Calculated properties

Calculations on chromium impurity at the CSL Σ5 (310)[001] symmetric tilt boundary in fcc iridium (0.94 nm² per solute atom) with RPBE (remark: the same calculation in r2SCAN missed its lab check) yield a segregation energy from a substitutional site in bulk Ir (negative if bound) (most stable site) of -0.13 eV.